LaMoO3 (Pnma) was studied in r2SCAN+U, where its density equals 6.98 g/cm³ and its energy relative to competing phases equals -72 meV atom⁻¹.
Mn11As4Te5 (Cmme, #67) was studied in HSE06 hybrid DFT, where its theoretical lowest direct bandgap equals 1.55 eV.
A (110)-oriented surface of Zr3O (Imma, #74) was studied in r2SCAN meta-GGA, where its surface energy σ equals 1.91 J/m².
Ti2SiO6 (P-31m, #162) was studied in HSE06 hybrid DFT, where its theoretical Eg equals 2.73 eV.